Computed values

According to PBEsol + Kubo-Greenwood, random substitution of iridium by tantalum in Ir in Fm-3m, cubic (12.0 per 100 lattice sites, atoms at rest, averaged over directions) (remark: spin-orbit coupling, which is left out, would probably raise it) has a residual resistivity ρ0 of 38.0 μΩ cm and a residual resistivity per unit defect concentration of 3.2 μΩ cm per % of sites.